a photovoltaic cell's simulation (drift-diffusion, with HSE06's gap and AMSET on r2SCAN's bands) run on SbAsSe3 [No. 14], light: 638, lifetime: 1, gap: HSE06, bands: semilocal finished: cell efficiency under the laser at 638 nm = 20.4 %, open-circuit voltage under the laser at 638 nm = 1.08 V, short-circuit current per watt under the laser at 638 nm = 264 mA/W, fill factor under the laser at 638 nm = 72 %
r2SCAN+rVV10 run on Ba2AlSbS5 [Pnma] finished: density = 4.01 g/cm³, energy above competing phases = -21 meV/atom, cohesive energy = 4.59 eV/atom
r2SCAN meta-GGA run on (110) Mn2Pt5Ga surface [No. 65] finished: work function = 4.68 eV
r2SCAN+rVV10 run on (110) AgCdAlTe3 surface [No. 20] finished: ionization energy = 5.35 eV